First-principles data

Compound	Space group	Functional	Result
monoclinic LaTmS3	P2_1/m, #11	DFT (r2SCAN)	distance between the nearest thulium and sulfur atoms 2.60 Å; distance between the nearest lanthanum and sulfur atoms 2.88 Å
monoclinic Cs2Cu2PuO6	C2/m, #12	r2SCAN+U	distance between the nearest copper and oxygen atoms 1.86 Å; distance between the nearest plutonium and oxygen atoms 2.01 Å; distance between the nearest cesium and oxygen atoms 3.09 Å
monoclinic CrSnSe3	P2_1/m, #11	r2SCAN+rVV10	distance between the nearest chromium and selenium atoms 2.54 Å; distance between the nearest tin and selenium atoms 2.64 Å
monoclinic Na3Zn2AuO6	C2/m, #12	DFT (r2SCAN)	distance between the nearest gold and oxygen atoms 2.02 Å; distance between the nearest zinc and oxygen atoms 2.13 Å; distance between the nearest sodium and oxygen atoms 2.34 Å
rhombohedral SbS24Cl3	R3m, #160	r2SCAN+rVV10	NN S–S separation 2.05 Å; distance between the nearest antimony and chlorine atoms 2.38 Å
hexagonal Ag6Zn6Ga	P6/mmm, #191	DFT (r2SCAN)	NN Zn–Zn separation 2.54 Å; NN Ag–Ag separation 2.72 Å; distance between the nearest silver and zinc atoms 2.74 Å; distance between the nearest silver and gallium atoms 2.94 Å
monoclinic BiFe2Cl8	C2/m, #12	r2SCAN+U+rVV10	distance between the nearest iron and chlorine atoms 2.17 Å; distance between the nearest bismuth and chlorine atoms 2.72 Å
tetragonal K3RuO4F	I4/mcm, #140	DFT (r2SCAN)	distance between the nearest ruthenium and oxygen atoms 1.77 Å; distance between the nearest potassium and fluorine atoms 2.64 Å; distance between the nearest potassium and oxygen atoms 2.66 Å
YPd15In4	P4/mmm	DFT (r2SCAN)	distance between the nearest palladium and indium atoms 2.81 Å; NN Pd–Pd separation 2.81 Å; distance between the nearest yttrium and palladium atoms 2.84 Å
ZnMnSnS4	Imma	DFT (r2SCAN)	distance between the nearest zinc and sulfur atoms 2.31 Å; distance between the nearest tin and sulfur atoms 2.52 Å; distance between the nearest manganese and sulfur atoms 2.54 Å
monoclinic CsAgPSe3	P2_1/c, #14	r2SCAN+rVV10	distance between the nearest phosphorus and selenium atoms 2.18 Å; distance between the nearest silver and selenium atoms 2.56 Å; distance between the nearest cesium and selenium atoms 3.64 Å
rhombohedral LiCmTe2	R-3m, #166	r2SCAN+rVV10	distance between the nearest lithium and tellurium atoms 3.05 Å; nearest-neighbour distance d(Cm–Te) 3.12 Å
Mg6Zn5Al	Cmmm	DFT (r2SCAN)	distance between the nearest magnesium and zinc atoms 2.78 Å; distance between the nearest magnesium and aluminum atoms 2.88 Å
YbOCl	R-3m	r2SCAN+rVV10	distance between the nearest ytterbium and oxygen atoms 2.22 Å; distance between the nearest ytterbium and chlorine atoms 2.74 Å
Fe2MoSi	P4/mmm	DFT (r2SCAN)	distance between the nearest iron and silicon atoms 2.47 Å; distance between the nearest iron and molybdenum atoms 2.59 Å
cubic PdAl2	Fm-3m, #225	DFT (r2SCAN)	distance between the nearest palladium and aluminum atoms 2.56 Å
orthorhombic NdMn2O5	Pbam, #55	r2SCAN+U	distance between the nearest manganese and oxygen atoms 1.88 Å; distance between the nearest neodymium and oxygen atoms 2.39 Å
tetragonal HfFe2Si2	I4/mmm, #139	DFT (r2SCAN)	NN Si–Si separation 2.28 Å; distance between the nearest iron and silicon atoms 2.36 Å; distance between the nearest hafnium and silicon atoms 2.82 Å
monoclinic Na5P3O10	C2/c, #15	DFT (r2SCAN)	distance between the nearest phosphorus and oxygen atoms 1.50 Å; distance between the nearest sodium and oxygen atoms 2.29 Å
Ti3Co20B6	Fm-3m	DFT (r2SCAN)	distance between the nearest cobalt and boron atoms 2.07 Å; distance between the nearest titanium and cobalt atoms 2.41 Å
ScNi3Ge2	P6/mmm	DFT (r2SCAN)	distance between the nearest nickel and germanium atoms 2.37 Å; distance between the nearest scandium and germanium atoms 2.93 Å
YPt2Au	I4/mmm	DFT (r2SCAN)	distance between the nearest platinum and gold atoms 2.94 Å; distance between the nearest yttrium and platinum atoms 2.94 Å
triclinic NiPd7Cu4	P-1, #2	DFT (r2SCAN)	distance between the nearest nickel and palladium atoms 2.60 Å; distance between the nearest palladium and copper atoms 2.60 Å
triclinic C21H23NO5S	P1, #1	r2SCAN+rVV10	distance between the nearest hydrogen and nitrogen atoms 1.02 Å; distance between the nearest carbon and hydrogen atoms 1.08 Å; distance between the nearest carbon and oxygen atoms 1.21 Å; NN C–C separation 1.38 Å; distance between the nearest oxygen and nitrogen atoms 1.41 Å; distance between the nearest carbon and sulfur atoms 1.77 Å
monoclinic BiAuOS	C2/m, #12	DFT (r2SCAN)	distance between the nearest bismuth and oxygen atoms 2.26 Å; distance between the nearest gold and sulfur atoms 2.38 Å
triclinic Cs3H2I3	P-1, #2	r2SCAN+rVV10	NN H–H separation 0.75 Å; distance between the nearest hydrogen and iodine atoms 2.85 Å; distance between the nearest cesium and hydrogen atoms 2.94 Å; distance between the nearest cesium and iodine atoms 3.81 Å
tetragonal CsAt2F	P4/mmm, #123	r2SCAN+rVV10	distance between the nearest astatine and fluorine atoms 2.63 Å; distance between the nearest cesium and fluorine atoms 3.10 Å
Na2Mo4O13	P-1	DFT (r2SCAN)	distance between the nearest molybdenum and oxygen atoms 1.72 Å; distance between the nearest sodium and oxygen atoms 2.33 Å
RbAgZnTe2	Cmme	r2SCAN+rVV10	distance between the nearest silver and tellurium atoms 2.63 Å; distance between the nearest zinc and tellurium atoms 2.69 Å; distance between the nearest rubidium and tellurium atoms 3.75 Å
monoclinic Li2PuSbS4	P2/m, #10	DFT (r2SCAN)	distance between the nearest lithium and sulfur atoms 2.73 Å; distance between the nearest antimony and sulfur atoms 2.76 Å; distance between the nearest plutonium and sulfur atoms 2.79 Å
hexagonal Ti6ZnSe2	P-62m, #189	DFT (r2SCAN)	distance between the nearest titanium and zinc atoms 2.48 Å; distance between the nearest titanium and selenium atoms 2.60 Å
monoclinic Cs2LiCu2Br6	C2/m, #12	r2SCAN+U+rVV10	distance between the nearest copper and bromine atoms 2.38 Å; distance between the nearest lithium and bromine atoms 2.67 Å; distance between the nearest cesium and bromine atoms 3.76 Å